Simulation summary

crystal & symmetry & method & result \\
\hline
rhombohedral AgAsSe$_{2}$ & R$\bar{3}$m, No. 166 & r2SCAN & hole effective mass in the ab plane 0.21 m_0; hole effective mass along the c axis 0.31 m_0 \\
NH4B11O16(OH)2 & C2/c & r2SCAN+rVV10 & hole effective mass at 6° from the c axis 3.8 m_0; b-axis hole effective mass 25 m_0; valence-band hole effective mass at an angle of 6° to the reciprocal axis a* 36 m_0 \\
Ba2Ca2Cu3HgO8 & P4/mmm & r2SCAN & hole effective mass in the ab plane 0.32 m_0 \\
hexagonal PbCd$_{2}$Ni$_{6}$Te$_{3}$O$_{18}$ & P6$_{3}$/m, No. 176 & r2SCAN+U & hole effective mass in the ab plane 36 m_0; hole effective mass along the c axis 4.6 m_0 \\
trigonal Tl$_{3}$CaCd$_{2}$F$_{9}$ & P$\bar{3}$m1, No. 164 & r2SCAN & hole effective mass in the ab plane 3.8 m_0; hole effective mass along the c axis 4.0 m_0 \\
monoclinic Ca$_{2}$V(HPO$_{4}$)$_{2}$(PO$_{4}$)·H$_{2}$O & C2/c, No. 15 & r2SCAN+U & m*$_{h}$ (∥ [101]) 5.2 m_0 \\
monoclinic Pb$_{2}$As$_{3}$O$_{6}$Br & P2$_{1}$/m, No. 11 & r2SCAN & m$_{h}$* at 8° from [10$\bar{1}$] 2.2 m_0; b-axis hole effective mass 4.4 m_0; m$_{h}$* at 7° from [101] 5.1 m_0 \\
CaCrO2I & C2/m & r2SCAN+U & b-axis hole effective mass 1.2 m_0 \\
triclinic KTcH$_{2}$Br$_{8}$ & P$\bar{1}$, No. 2 & r2SCAN+rVV10 & hole mass 18° off the a-axis 3.7 m_0; m$_{h}$* at 19° from [1$\bar{1}$0] 8.1 m_0 \\
orthorhombic Mg$_{2}$CdTeSe$_{2}$ & Cmc2$_{1}$, No. 36 & r2SCAN+rVV10 & a-axis hole effective mass 0.94 m_0; b-axis hole effective mass 1.9 m_0; hole effective mass along the c axis 2.1 m_0 \\
triclinic C$_{8}$H$_{10}$MnN$_{12}$ & P$\bar{1}$, No. 2 & r2SCAN+rVV10 & a-axis hole effective mass 1.7 m_0 \\
NaZr2VF11 & C2/m & r2SCAN+U & b-axis hole effective mass 41 m_0 \\
orthorhombic CaCr$_{2}$S$_{4}$ & Imma, No. 74 & r2SCAN & b-axis hole effective mass 1.5 m_0; a-axis hole effective mass 1.9 m_0; hole effective mass along the c axis 5.3 m_0 \\
tetragonal Ba$_{4}$ZnTiTa$_{2}$O$_{12}$ & I4$_{1}$/amd, No. 141 & r2SCAN & hole effective mass in the ab plane 0.53 m_0 \\
monoclinic KSmP$_{2}$S$_{6}$ & P2$_{1}$, No. 4 & r2SCAN & m$_{h}$* at 3° from [10$\bar{1}$] 1.2 m_0; b-axis hole effective mass 4.7 m_0; m$_{h}$* at 21° from [101] 8.1 m_0 \\
tetragonal Na$_{2}$ZnGe$_{2}$Se$_{6}$ & I4/mcm, No. 140 & r2SCAN+rVV10 & hole effective mass in the ab plane 0.73 m_0; hole effective mass along the c axis 1.1 m_0 \\